First-principles data

Ru, +1.5% [11-20] uniaxial strain / DFT (r2SCAN) / softest optical mode frequency at q = 0 (negative if unstable): 194.6 cm^-1
Sr2SH2 [I4/mmm] / DFT (PBEsol) / average electron effective mass: 0.46 m₀
Cd3 Cs2 S8 Zr2 [P-1] / DFT (PBEsol) / formation enthalpy: -1.08 eV per atom
Cd2 Hg1 Mg3 S6 [P3m1] / DFT (PBEsol) (remark: without LO-TO splitting) / highest optical phonon frequency at Γ: 382 cm^-1